{"formula": "In3Te4Br", "sg": "Cc", "xc": "a photovoltaic cell's simulation (drift-diffusion, with HSE06's gap and AMSET on r2SCAN's bands)", "solar-to-electric conversion efficiency [%]": 15.9, "J–V curve fill factor under solar irradiation [%]": 79, "J_sc/P_in under sunlight [mA/W]": 240, "PV cell open circuit voltage under solar irradiation [V]": 0.84}